- Sr3CaO12 in C2, [010]–[001] shear strain: +1.8%: hybrid DFT (HSE06) calculated smallest direct gap 4.535 eV, hole mass (harmonic mean over directions) 2.157 m_e
- CaPbAg4Ge2S8 in P222: hybrid DFT (HSE06) calculated smallest direct gap 1.544 eV
- CsRbK2Ca4P4 in I4mm: hybrid DFT (HSE06) calculated smallest direct gap 2.511 eV
- Cu2ZnSnS4 in Pmn21, at 8 GPa: hybrid DFT (HSE06) calculated smallest direct gap 1.644 eV, median energy of the optical transitions 6.910 eV
- alpha-AgGaO2 in R-3m, +1.6% uniaxial strain along [0001], other dimensions held: DSH calculated smallest direct gap 3.660 eV [measured: unstrained AgGaO2 (β, cristobalite structure, Pna21): band gap = 2.18 eV]
- Cd6ZnTe7 in R3m: WC calculated smallest direct gap 0.629 eV
- BeCd3Te4 in I-42m: DFT (LDA) calculated smallest direct gap 0.985 eV
- C4H8N2O2Se in P-1, ε_biax = +1% in the (010) plane, all other strains zero: DD-r2SCANH calculated smallest direct gap 5.070 eV
- BeHg3S4 in I-42m: hybrid DFT (HSE06) calculated smallest direct gap 1.401 eV, hole mass (harmonic mean over directions) 0.293 m_e
- Ca5MgTe5S in Cm, +1.5% isotropic strain within the (100) plane: evGW0@r2SCAN calculated smallest direct gap 3.498 eV
- Pb3SnZnTe5 in R3m: r2SCAN0 (remark: doubtful) calculated smallest direct gap 1.390 eV
- 2H delafossite YCuO2, ε_biax = +2.4% in the (10-10) plane, all other strains zero: evGW0@r2SCAN calculated smallest direct gap 4.031 eV
- Zr2NbVO8F2 in Cm: mBJ calculated smallest direct gap 3.924 eV
- orthorhombic CsPbBr3 in Pnma, under uniaxial strain of -2.4% in the [010] direction: DFT (LDA) calculated smallest direct gap 2.830 eV
- La2PbSnO6 in R3: hybrid DFT (HSE06) calculated smallest direct gap 3.978 eV, median energy of the optical transitions 8.945 eV
- Ga5Al3Te3Se5 in P3m1, [11-20]–[1-100] shear strain: +2.4%: HSE06+D3(BJ) calculated smallest direct gap 1.232 eV
- Cd5S4Se in I4/m: HSE03 calculated smallest direct gap 1.131 eV, median energy of the optical transitions 5.155 eV
- TlAuSe in Cmcm: MS2 calculated smallest direct gap 0.582 eV
- C4H2N4S4 in C2/c, at 3 GPa: DD-RSH-CAM calculated smallest direct gap 5.444 eV
- KScSiSe2S2 in P2_1, constrained to the KYSiSe2S2 lattice: hybrid DFT (HSE06) calculated smallest direct gap 2.972 eV, hole mass (harmonic mean over directions) 1.401 m_e
- GeBi2Sb2S7 in P-3m1: evGW0@r2SCAN calculated smallest direct gap 0.768 eV
- Sc2CF2 in R-3m: r2SCANh calculated smallest direct gap 2.323 eV
- Cs4Mg2Cd2Sb3As in Fmm2, pressure: 2 GPa: hybrid DFT (HSE06) calculated smallest direct gap 0.984 eV
- MoH3F3 in R3m, pressure: 4 GPa: HSE06+D3 calculated smallest direct gap 4.754 eV, hole mass (harmonic mean over directions) 1.550 m_e